First-principles data

Zr₆AuGa (space group Pm-3); DFT-r2SCAN; reflectance (450 nm): 60 %; reflectance (550 nm): 67 %; reflectance (633 nm): 73 %; reflectance (650 nm): 72 %
LaZr2Cu (space group P4mm); DFT-r2SCAN; reflectance (450 nm): 58 %; reflectance (550 nm): 60 %; reflectance (633 nm): 63 %; reflectance (650 nm): 63 %
Ca₂Ir₂Cu (space group Immm); DFT-r2SCAN; reflectance (450 nm): 45 %; reflectance (550 nm): 43 %; reflectance (633 nm): 46 %; reflectance (650 nm): 48 %
ScMn₂CP (space group Cmcm); DFT-r2SCAN; reflectance (450 nm): 45 %; reflectance (550 nm): 47 %; reflectance (633 nm): 53 %; reflectance (650 nm): 53 %
Hf₅Zn₄Al (space group P4/mmm); DFT-r2SCAN; reflectance (450 nm): 56 %; reflectance (550 nm): 56 %; reflectance (633 nm): 56 %; reflectance (650 nm): 56 %
Mg₃Ag₂Ga (space group P4/mmm); DFT-r2SCAN; reflectance (450 nm): 80 %; reflectance (550 nm): 83 %; reflectance (633 nm): 84 %; reflectance (650 nm): 84 %
Zn₂Ga₈Al₃ (space group Cmmm); DFT-r2SCAN; reflectance (450 nm): 84 %; reflectance (550 nm): 86 %; reflectance (633 nm): 86 %; reflectance (650 nm): 86 %
V4W3Ru (space group Pmmm); DFT-r2SCAN; reflectance (450 nm): 55 %; reflectance (550 nm): 60 %; reflectance (633 nm): 63 %; reflectance (650 nm): 63 %